Simulation summary

r²SCANh run on layered MoLiO2 (R-3m, no. 166) finished: calculated band gap = 0.00 eV
DFT-r2SCAN run on RuZnY2O6 (P21/c, no. 14) finished: calculated band gap = 0.45 eV
DFT-r2SCAN run on Al5Ag38Ta8Sc29 (P4/mmm, no. 123) finished: calculated band gap = 0.00 eV
r²SCAN+rVV10 run on Hf9Ta10O16H13 (I-4m2) finished: calculated band gap = 0.00 eV